Computed values

MgMn₄S₄Te [I-4m2] by HSE06 hybrid DFT => largest spin moment on one atom 4.531 μB
Sr₂FeCuO₄ [C2/m] by r2SCAN+rVV10 => largest spin moment on one atom 2.549 μB
VS₃ [P-1] by r2SCAN+rVV10 => largest spin moment on one atom 1.121 μB
NdBiSbO₄Br [I4/mmm] by HSE06 hybrid DFT => largest spin moment on one atom 2.828 μB